Simulation summary

crystal  space group  system  theory  remark  result  experiment
gas-phase reaction MoOF4 + Si(OH)(NH2)3 → MoO(OSi(NH2)3)F3 + HF  -  second reactant: a molecular model of a silanol on nitride; surface modeled: silicon nitride  ωB97M-V//ωB97X-D3(BJ)  -  ratio of the Eckart tunneling-corrected to the uncorrected rate constant for the highest TS at 100 °C 1; ratio of the Eckart tunneling-corrected to the uncorrected rate constant for the highest TS at 200 °C 1; ratio of the Eckart tunneling-corrected to the uncorrected rate constant for the highest TS at 300 °C 1; ratio of the Eckart tunneling-corrected to the uncorrected rate constant for the highest TS at 400 °C 1  -
platinum silicide  #62  (100) surface, outer planes as cut: Si/Pt2/Si/Si at depths of 0.0/1.0/2.0/2.8 Å, axes: 5.7 × 3.6 × 6.0 Å  rev-vdW-DF2  not checked against measurements  electron work function 5.16 eV  PtSi (Pnma): work function = 5.4 eV (approximate mid-value of reported values)
the gas-phase reaction InF(OH)2 → InF(OH) + OH  -  -  a collision-limit estimate on CCSD(T)//PBE0-D3(BJ)  not checked against measurements  upper limit of log10 k∞ (k∞ in s⁻¹) at 200 °C -19.9; upper limit of log10 k∞ (k∞ in s⁻¹) at 300 °C -13.3; upper limit of log10 k∞ (k∞ in s⁻¹) at 400 °C -8.6  -
Al7BN8  #8  antimony on the boron site (Sb_B), ordered structure, atoms exchanged with the bulk elements  rev-vdW-DF2 with HSE06 band edges  not converged with the cell's size; not checked against measurements  ΔHf (EF = E_VBM + Eg/2) 3.79 eV; preferred defect charge q with the electron chemical potential at mid-gap 0.00 e  -